First-principles data

Compound, Symmetry, Functional, Result
Ba4 Ge2 Sn5, "P2/m, #10", r2SCAN, "Ge 4s electron count per atom (filled states) 1.5; germanium 4s band centre (filled states only, Fermi level at zero) -8.73 eV; Ge 4p electron count per atom (filled states) 3.2; germanium 4p band centre (filled states only, Fermi level at zero) -2.84 eV"
Al9 Ni3 Y2, "Cmcm, #63", r2SCAN, real part of the relative permittivity at 633 nm 11; imaginary part of the dielectric function at 633 nm 31